Calculated properties

crystal & space group & method & result \\
\hline
Y2Ag & P4/mmm, tetragonal & r2SCAN meta-GGA & D_calc 5.838 g/cm^3; nearest-neighbor distance averaged over all atoms 3.215 Å; a-axis length 3.617 Å; length of lattice vector c 12.42 Å; mean bond length between the Ag site and its 13 nearest neighbours 3.323 Å \\
MgSeS & Cm & r2SCAN meta-GGA & D_calc 3.312 g/cm^3; nearest-neighbor distance averaged over all atoms 2.365 Å; average distance from Se to the nearest atom 2.240 Å; average distance from S to the nearest atom 2.240 Å \\